Computed values

r²SCAN predicts that Ba$_7$Ti$_2$Ta$_4$O$_{21}$ (space group No. 166) has a mean electron mass of 2.60 m_e.

r2SCAN+rVV10 predicts that SbSiTe₃ (space group R3̄) has a mean electron mass of 0.16 m_e.

r2SCAN+U gives CsNa2MoF6 (space group P21/c) a mean electron mass of 0.58 m_e.

r2SCAN+rVV10 predicts that MgCdSe$_2$ (space group No. 31) has a mean electron mass of 0.16 m_e.

r2SCAN+rVV10 predicts that C$_9$H$_6$Cd$_2$Cl$_3$N$_7$ (space group No. 4) has a mean electron mass of 5.10 m_e.

r2SCAN+rVV10 predicts that MgGaAlTeSe$_3$ (space group No. 1) has a mean electron mass of 0.29 m_e.

r²SCAN predicts that Ag$_2$SiS$_3$ (space group No. 15) has a mean electron mass of 0.23 m_e.

r2SCAN+rVV10 predicts that Ba2BiFeS5 (space group Pnma) has a mean electron mass of 3.80 m_e.